Simulation summary

amorphous InGaZnO4 of low density (4.75 g/cm³), O atom (bonded to 1 In and 3 Zn; 3.31 Å from the defect) at an O vacancy (charge 0; the missing O was bonded to 3 In; nearest metals In at 1.7 Å, In at 1.9 Å, In at 2.0 Å, Zn at 3.1 Å and Zn at 3.4 Å) by HSE06 on r2SCAN geometries (remark: such values missed their lab check; a learned potential made the glass) => nuclear quadrupole coupling constant C_Q of ¹⁷O 2.88 MHz